Computed values

HSE06 + one-dimensional multiphonon theory run on zinc-blende CdTe [F-43m], vacant tellurium site (VTe), net spin 1 μB at charge +1 and 0 μB at charge 0 (remark: one charge is never the lowest (negative U); one vibration describes it poorly; such values missed their lab check badly, and real capture can be far faster) finished: electron trapping cross-section at 150 K, direct multiphonon mechanism, trap charge +1 before capture = 1.3e-13 cm², hole capture cross section by direct multiphonon emission at 300 K for the defect in charge state 0 = 1.9e-14 cm², hole capture cross section by direct multiphonon emission at 150 K for the defect in charge state 0 = 3.7e-14 cm², hole capture cross section by direct multiphonon emission at 450 K for the defect in charge state 0 = 1.3e-14 cm², nonradiative hole capture coefficient at 300 K, direct multiphonon emission, for a centre initially in charge state 0 = 2.6e-07 cm³/s, apparent activation energy E_σ for hole capture at charge 0, from the cross-section near 300 K = -0.02 eV